DFT (LDA) run on (100) tetragonal intermetallic SrPd2ZnAl surface in I-4m2, no. 119, 8.3 Å thin film finished: workfunction = 4.01 eV
DFT-r2SCAN run on (111) Ni surface, 6.0 Å thin film (remark: doubtful) finished: workfunction = 4.82 eV; vs experimental value: work function 5.22 eV (fcc, single crystal, (111) face, thermionic emission)
DFT-r2SCAN run on trigonal Ni2Al2Se5 (nickel aluminum selenide) in P-3m1, no. 164, nanosheet, 2-layer-thick film (remark: not the ground state; doubtful) finished: workfunction = 3.87 eV
DFT-r2SCAN run on (100) tetragonal intermetallic MgPdGa surface in I4mm, no. 107, 6.5 Å thin film finished: workfunction = 3.76 eV
r²SCAN+rVV10 run on Sc4NbCo5 in P4/mmm, (101) surface, 12.1 Å film finished: workfunction = 3.70 eV
vdW-DF3-opt2 run on (100) orthorhombic intermetallic PdIn2 surface in Fddd, no. 70, 8.2 Å thin film finished: workfunction = 4.31 eV
DFT-r2SCAN run on (001) orthorhombic intermetallic CoNi2 surface in Immm, no. 71, 11.0 Å thin film finished: workfunction = 4.56 eV
N12 run on (001) monoclinic intermetallic Sc3Zn4Al2 surface in C2/m, no. 12, 21.8 Å thin film finished: workfunction = 3.51 eV